[harmonic transition-state theory on r²SCAN+rVV10//rev-vdW-DF2] reaction Rh(C2H4)2(Cp)* → Rh(C2H4)2* + (Cp)* on Rh(211) precovered with 1.7 (Cp) per nm², 1.78 nm² cell (remark: the same calculation in rev-vdW-DF2 missed its lab check on clean surfaces' barriers; the layer rearranges into a higher form than its reference, and a lower one may exist; an adsorbate's ring lies on the surface, and has nearly left its metal; an adsorbed state may be short-lived; the saddle has no imaginary mode on a rigid slab; the search may have missed a lower arrangement of the layer; the saddle is mainly another motion than the bond's breaking; the slab's lower magnetic state isn't used; may be too fast, as any rise to the separated fragments isn't counted): lg(k_fwd/s⁻¹) at 200 °C = 8.8, lg(k_fwd/s⁻¹) at 300 °C = 9.5, lg(k_fwd/s⁻¹) at 400 °C = 10.0
[harmonic transition-state theory on rev-vdW-DF2] reaction Ru(acac)2(CO)2* → Ru(acac)2(CO)* + CO* on Al-terminated RuAl(100) precovered with 14.9 Al per nm², 1.61 nm² cell, acac: acetylacetonate (remark: this method missed its lab check on clean surfaces' barriers; the program warned about an electronic state; an adsorbed state may be short-lived; the layer is metastable; may be too fast, as any rise to the separated fragments isn't counted): lg(k_fwd/s⁻¹) at 200 °C = 3.3, lg(k_fwd/s⁻¹) at 300 °C = 5.0, lg(k_fwd/s⁻¹) at 400 °C = 6.3
[harmonic transition-state theory on RPBE//rev-vdW-DF2] reaction MoH2Cp2* + H* → MoH2(Cp)* + CpH* on Mo(321) precovered with 10.8 H per nm², 1.67 nm² cell (remark: an adsorbate's ring lies on the surface, and has nearly left its metal; a lower path, on which other bonds change too, may exist; only an estimate, as no saddle converged; may be too fast, as any rise to the separated fragments isn't counted): log10 of the forward rate constant in site⁻¹ s⁻¹ at 200 °C and unit coverages = -4.0, log10 of the forward rate constant in site⁻¹ s⁻¹ at 300 °C and unit coverages = -0.9, log10 of the forward rate constant in site⁻¹ s⁻¹ at 400 °C and unit coverages = 1.3
[harmonic transition-state theory on r²SCAN+rVV10//rev-vdW-DF2] surface reaction RuCl2(CO)3(ads) + Si(ads) → RuCl(CO)3(ads) + SiCl(ads) on Ru(0001) bearing 12.6 preadsorbed Si per nm², 1.59 nm² cell (remark: the same calculation in rev-vdW-DF2 missed its lab check on clean surfaces' barriers; the surface itself rearranges; an adsorbed state may be short-lived; it may split as it lands; the layer has a lower arrangement that the search missed; the barrier may be far too high, as the path may not begin at the reactant's lowest pose; the search may have missed a lower arrangement of the layer; may be too fast, as any rise to the separated fragments isn't counted): log10 of the forward rate constant in site⁻¹ s⁻¹ at 200 °C and unit coverages = -0.5, log10 of the forward rate constant in site⁻¹ s⁻¹ at 300 °C and unit coverages = 1.7, log10 of the forward rate constant in site⁻¹ s⁻¹ at 400 °C and unit coverages = 3.3
[harmonic transition-state theory on rev-vdW-DF2] surface reaction H2O(ads) + Cl(ads) → HCl(ads) + OH(ads) on Ir(111) bearing 7.8 preadsorbed Cl per nm², 1.03 nm² cell (remark: this method missed its lab check on clean surfaces' barriers; the layer rearranges into a higher form than its reference, and a lower one may exist; the barrier may be too high, as the path starts above the reactants' lowest state; the search may have missed a lower arrangement of the layer): log10 of the forward rate constant in site⁻¹ s⁻¹ at 200 °C and unit coverages = 1.7, log10 of the forward rate constant in site⁻¹ s⁻¹ at 300 °C and unit coverages = 3.8, log10 of the forward rate constant in site⁻¹ s⁻¹ at 400 °C and unit coverages = 5.3, log10 of the reverse reaction rate per site in s⁻¹ at unit coverages and 300 °C = 11.2
[harmonic transition-state theory on RPBE//rev-vdW-DF2] dissociation of adsorbed Ni(PF3)4 into adsorbed Ni(PF3)3 and PF3 on the Al/Ni-terminated NiAl(110) surface bearing 2.4 CH3 per nm², 1.64 nm² cell (remark: may be too fast, as any rise to the separated fragments isn't counted; the reactant is unbound in this method, so this means little): lg(k_fwd/s⁻¹) at 200 °C = -2.9, lg(k_fwd/s⁻¹) at 300 °C = -0.1, lg(k_fwd/s⁻¹) at 400 °C = 1.9
[harmonic transition-state theory on RPBE//rev-vdW-DF2] SiH3N(CH3)2* → N(CH3)2* + SiH3* on Cl-precovered (6.9 nm⁻²) Ni/Si-terminated NiSi(111), 1.16 nm² cell (remark: the layer rearranges into a higher form than its reference, and a lower one may exist; only an estimate, as no saddle converged; may be too fast, as any rise to the separated fragments isn't counted; the reactant is unbound in this method, so this means little): lg(k_fwd/s⁻¹) at 200 °C = -11.4, lg(k_fwd/s⁻¹) at 300 °C = -7.5, lg(k_fwd/s⁻¹) at 400 °C = -4.8
[harmonic transition-state theory on r²SCAN+rVV10//rev-vdW-DF2] fragmentation of surface-bound SiH3CH3 into surface-bound CH3 and SiH3 on silicon-terminated CoSi2(111) with 16.1 predeposited silicon atoms per square nanometer, 1.12 nm² cell (remark: the same calculation in rev-vdW-DF2 missed its lab check on clean surfaces' barriers): lg(k_fwd/s⁻¹) at 200 °C = -3.3, lg(k_fwd/s⁻¹) at 300 °C = -0.8, lg(k_fwd/s⁻¹) at 400 °C = 0.9, log10 of the reverse reaction rate per site in s⁻¹ at unit coverages and 300 °C = -11.2, log10 of the probability of reaction per surface impingement from the gas at 300 °C = -13.4